Computed values

CsKY2Cd2N4 [I-42m], -0.8% biaxial strain in the (001) plane
functional: r2SCAN+rVV10
direction-averaged hole mass mh (harmonic mean): 1.605 m_e

Au2 Br5 Cs2 F1 [Fmm2]
functional: PBEsol
direction-averaged hole mass mh (harmonic mean): 0.361 m_e

ZrCl4 [P2/c], at 3 GPa
functional: r2SCAN+D3(BJ)
remark: doubtful
direction-averaged hole mass mh (harmonic mean): 1.344 m_e

Al5 In3 N8 [Cm]
functional: PBEsol
direction-averaged hole mass mh (harmonic mean): 0.607 m_e

W2S3Se, sheet, +4% biaxial strain in its plane
functional: GFN1-xTB (tight binding)
direction-averaged hole mass mh (harmonic mean): 0.849 m_e
energy relative to the unstrained structure: 37.56 meV per atom
mean in-plane stress (σxx + σyy)/2 (negative in compression): 4.646 N/m

Ga2Al3Sb5 [Cm], -4.5% biaxial strain in the (001) plane, other dimensions held
functional: PBEsol+D3
direction-averaged hole mass mh (harmonic mean): 0.144 m_e

AgNbO3 [R3c]
functional: PBEsol
direction-averaged hole mass mh (harmonic mean): 1.668 m_e

SnCdSe2, sheet, +1.5% uniaxial strain along a shortest lattice vector
functional: r2SCAN+D3(BJ)
direction-averaged hole mass mh (harmonic mean): 0.691 m_e
energy relative to the unstrained structure: 1.056 meV per atom
uniaxial stress (tension positive): 0.434 N/m